Simulation summary

HSE06 + transition-state theory with a kT/h prefactor predicts that a threefold-coordinated Si atom bonded to two O and one Si near the interface of SiO₂ on Si₀.₇₅Ge₀.₂₅(110) strained to the in-plane lattice constant of Si (1.4 Å into the amorphous SiO2 from interface 1, total charge 0, reaction: Si• + H2S → Si-SH + H) (remark: one path at one site in one model; the bonds that change differ from those named; the released atom ends up bonded, not free; an end point may not be fully relaxed; more than one step, with one saddle converged; not checked against measurements) has a log10 of the reverse-reaction rate per second with zero-point vibrational energy correction, 125 °C of -5.2 and a log10 of the reverse-reaction rate per second with zero-point vibrational energy correction, 400 °C of 2.4.